DFT results

Q: What does r²SCAN give for Al8Pd3Pt (No. 221)?
A: The alloy formation enthalpy from the Fm-3m parent compounds PdAl2 and PtAl2 is 1.630 meV atom⁻¹.